Simulation summary

When the reaction Al(N(CH3)2)* + H* → Al* + HN(CH3)2* on Al/Cu-terminated η2-CuAl(001) (axes b < c < a) is calculated with rev-vdW-DF2 (remark: the saddle is only one stage's, and another may be higher; a lower path, on which other bonds change too, may exist; DFT didn't follow the whole path), the Al-N distance in the transition state (breaking bond) is 1.92 Å, the N-H distance in the transition state (forming bond) is 1.45 Å, the magnitude of the transition state's imaginary frequency (rigid slab) is 1258 cm-1 and the zero-point correction to the forward barrier is -0.05 eV.
We ran rev-vdW-DF2 on Al–N(CH3)2 bond scission in surface-bound Al(N(CH3)2)3, yielding Al(N(CH3)2)2* and N(CH3)2*, on Al/Ni-terminated NiAl(110) with a coadsorbed CO layer of 8.5 per nm² (slab area 1.64 × 10⁻¹⁴ cm² per cell) (remark: the surface itself rearranges) and found that its Al-N distance in the transition state (breaking bond) is 2.67 Å, its magnitude of the transition state's imaginary frequency (rigid slab) is 115 cm-1, its net Bader charge on the adsorbate in the transition state is 0.68 e and its zero-point correction to the forward barrier is 0.02 eV.
When the reaction AlH3(N(CH3)3)* → AlH3* + N(CH3)3* on Al-terminated θ-CuAl2(001) precovered with 1.1 iPr-amd per nm² (1.83 nm² cell, iPr-amd: N,N'-diisopropylacetamidinate) is calculated with rev-vdW-DF2, the Al-N distance in the transition state (breaking bond) is 2.83 Å, the magnitude of the transition state's imaginary frequency (rigid slab) is 42 cm-1, the net Bader charge on the adsorbate in the transition state is -0.45 e and the zero-point correction to the forward barrier is -0.07 eV.
When N(CH3)2 transfer from adsorbed Al(N(CH3)2)Cl to the Al/Ru-terminated RuAl(110) surface leaving adsorbed AlCl is calculated with rev-vdW-DF2, the Al-N distance in the transition state (breaking bond) is 2.30 Å, the magnitude of the transition state's imaginary frequency (rigid slab) is 118 cm-1, the net Bader charge on the adsorbate in the transition state is 0.32 e and the zero-point correction to the forward barrier is -0.05 eV.